DFT results

r²SCAN run on amorphous indium gallium zinc oxide with an atomic ratio of In:Ga:Zn = 2:1:3, Zn atom (bonded to 3 O; to 4 O without the defect; 1.89 Å from the defect) at an O vacancy (charge 0; the missing O was bonded to 3 In and 1 Zn; nearest metals Zn at 1.9 Å, In at 1.9 Å, In at 2.1 Å, In at 2.3 Å and Ga at 3.3 Å) (remark: not checked against measurements; a learned potential made the glass; with the core hole its sign may differ) finished: initial-state Zn 1s binding-energy shift (relative to its element's mean in the defect-free film) = 0.77 eV, initial-state Zn 1s binding-energy shift (relative to the same atom without the defect) = 0.79 eV
r2SCAN+rVV10 run on a-SiO2 (4.1 OH/nm²), surface O atom (bonded to Si, and to P of the adsorbate; 0.4 Å below the adsorbate-free surface's top heavy atom; one of 2 alike) beside the adsorbed product of the step O-H* + O-PCl2* → (O)2PCl* + HCl (earlier: PCl3 binds at O-H and loses Cl as HCl), coverage 0.69 per nm² (remark: one small patch, and a learned potential made the glass; the surface is metastable, as it has a lower form; the product may have lower forms) finished: bond length O-Si = 1.65 Å, bond length O-P (to the adsorbate) = 1.61 Å
r2SCAN+rVV10 on rev-vdW-DF2 geometries run on bare Re(0001), ordered monolayer of the carboxylic acid C11H5F17O2 (R-COOH → RCOO* + ½ H2, R = 1H,1H,2H,2H-perfluorodecyl), 3.81 molecules per nm², 1 per cell (remark: this kind of calculation missed its lab check; such changes were mostly too negative) finished: change in work function on coating = 0.20 eV
r2SCAN+rVV10//rev-vdW-DF2 run on the reaction SiH2Cl2* → SiHCl2* + H* on Co/Si-terminated CoSi(100) precovered with 1.3 iPr-amd per nm², 1.56 nm² cell, iPr-amd: N,N'-diisopropylacetamidinate (remark: the same calculation in rev-vdW-DF2 missed its lab check on clean surfaces' barriers; it may split as it lands; the slab's lower magnetic state isn't used) finished: activation barrier from the adsorbed reactant = 0.29 eV